{"formula": "WSSe", "sg": "P-6m2", "case": "+1% biaxial strain in the (0001) plane", "xc": "rev-vdW-DF2", "hole mass (harmonic mean over directions) [m_e]": 0.725, "energy relative to the unstrained cell [meV/atom]": 2.917, "mean in-plane stress, positive in tension [GPa]": 2.493}
{"formula": "rhombohedral Se", "sg": "R3̄", "case": "at p = 1.5 GPa", "xc": "rSCAN", "remark": "doubtful", "hole mass (harmonic mean over directions) [m_e]": 1.555, "observed": "Se (trigonal, P3121) at ambient pressure: hole mass = 1.4 m_e (density-of-states)"}
{"formula": "Tl2PbBr4", "sg": "C2/m", "case": "-3.6% uniaxial strain along [100], other dimensions held", "xc": "mBEEF", "hole mass (harmonic mean over directions) [m_e]": 0.527}
{"formula": "Hf₂Ca₃S₇", "sg": "I4/mmm", "xc": "BLYP", "remark": "doubtful: the gap is so narrow that the bands may be inverted", "hole mass (harmonic mean over directions) [m_e]": 0.668}
{"formula": "Zn4SeSTe2", "sg": "Ama2", "xc": "PBEsol", "hole mass (harmonic mean over directions) [m_e]": 0.233, "energy relative to the I-4 order [meV/atom]": 7.593}
{"formula": "Mg₃Pb₃S₂Se₄", "sg": "Cm", "xc": "r2SCAN", "hole mass (harmonic mean over directions) [m_e]": 0.732}
{"formula": "Al₅InAsSb₅", "sg": "P3m1", "xc": "PBEsol", "hole mass (harmonic mean over directions) [m_e]": 0.145}
{"formula": "m-ZrO₂", "case": "under +3% shear between [010] and [100]", "xc": "HSE06", "remark": "doubtful", "hole mass (harmonic mean over directions) [m_e]": 2.473}
{"formula": "NbTlNa₂O₄", "sg": "I4̄2m", "case": "+1% equibiaxial strain in (110)", "xc": "optB86b-vdW", "hole mass (harmonic mean over directions) [m_e]": 2.870}
{"formula": "HgMgSeTe", "sg": "Pmn21", "xc": "LMBJ", "hole mass (harmonic mean over directions) [m_e]": 0.492}
{"formula": "BiSr₂CsO₅", "sg": "Immm", "case": "lattice fixed to that of RbSr₂BiO₅", "xc": "HSE06", "remark": "doubtful", "hole mass (harmonic mean over directions) [m_e]": 1.831}
{"formula": "GaZn₂PN₄", "sg": "I4̄", "xc": "PBEsol", "hole mass (harmonic mean over directions) [m_e]": 0.998, "shear modulus (Hill average) [GPa]": 105.1, "Young's modulus (Hill average) [GPa]": 267.3, "elastic constant C11 [GPa]": 287.6, "elastic constant C12 [GPa]": 140.7}
{"formula": "SnHf₂SiO₈", "sg": "Cmm2", "xc": "r2SCAN", "hole mass (harmonic mean over directions) [m_e]": 1.950}
{"formula": "Zn₃MgSe₃Te", "sg": "Imm2", "xc": "r2SCAN", "hole mass (harmonic mean over directions) [m_e]": 0.335}
{"formula": "C10H12N2O4", "sg": "P-1", "xc": "rVV10", "hole mass (harmonic mean over directions) [m_e]": 1.869}
{"formula": "HgBe7S5Se3", "sg": "P3m1", "xc": "WC", "hole mass (harmonic mean over directions) [m_e]": 0.690}